Calculated properties

At the r2SCAN level, Rh$_{2}$LaCa [Fm-3m, no. 225] shows a density of states within about 0.2 eV of the Fermi energy of 0.471 states/eV per atom, an average Fermi velocity of 6.023 10⁵ m/s, a Drude plasma energy ħω_p averaged over directions of 5.011 eV and a product of resistivity and electron mean free path, averaged over directions of 13.20 10⁻¹⁶ Ω m².

According to PBEsol, Ti$_{2}$HfSiO$_{8}$ [Cmm2, no. 35] (1.5 GPa) (remark: without LO-TO splitting) has an ω$_{max}$(Γ) of 832 cm⁻¹.

According to PET-MAD-S 1.6 (machine-learned potential), cadmium diarsenide (CdAs$_{2}$) [I4$_{1}$22, no. 98] has a volume per atom of 25.6 Å3/atom.

According to rSCAN, GaAlSc [Cmcm, no. 63] has a density of states within about 0.2 eV of the Fermi energy of 0.485 states/eV per atom.

According to PBEsol, Ni$_{2}$RuCo$_{3}$Sc$_{6}$ [I4mm, no. 107] has a mixing enthalpy with respect to P4/mmm Sc$_{3}$Ru$_{2}$Ni and P4/mmm Sc$_{3}$Co$_{2}$Ni of -4.782 meV atom⁻¹, a ν$_{H}$ of 0.302, a longitudinal wave speed c$_{L}$ in a polycrystal of 5.810 km s⁻¹, an aggregate shear-wave velocity V$_{S}$ of 3.094 km s⁻¹ and a θ$_{D}$ from elastic constants of 417.3 K.

According to PET-OMAD-S (machine-learned potential), Al$_{4}$P$_{3}$Sb [Amm2, no. 38] (-3.6% [100] uniaxial strain, lateral dimensions fixed) has an elastic strain energy of 10.74 meV atom⁻¹ and a uniaxial normal stress (compression negative) of -4.349 GPa.

According to PET-OMat-S (machine-learned potential), Cd2HgMnS4 [R3m] (remark: not the ground state) has a volume per atom of 25.3 Å3/atom.

According to r2SCAN, Hg$_{4}$MgS$_{4}$Se [R3m, no. 160] (biaxially strained by +1.6% in the (0001) plane, cell otherwise fixed) (remark: without LO-TO splitting) has an ω$_{max}$(Γ) of 341 cm⁻¹.

According to PET-OMat-S (machine-learned potential), RhZn$_{7}$ [Fm-3m, no. 225] has a polycrystalline shear modulus in the Voigt-Reuss-Hill approximation of 34.57 GPa, a Young's modulus E in the Hill approximation of 93.59 GPa, a C11 of 131.1 GPa, a C12 of 94.29 GPa, a C44 of 52.65 GPa and a ν$_{H}$ of 0.354.

At the HSE06 level, TaNi$_{6}$Sb [Cmmm, no. 65] shows a calculated electronic band gap of 0.00 eV.

At the r2SCAN level, HfVSn [I4/mmm] shows a density of states within about 0.4 eV of the Fermi energy of 0.623 states/eV per atom.

At the MACE-MPA-0 (machine-learned potential) level, Zn$_{5}$Mg$_{2}$S$_{7}$ [R3m, no. 160] (remark: without LO-TO splitting) shows an ω$_{max}$(Γ) of 365 cm⁻¹.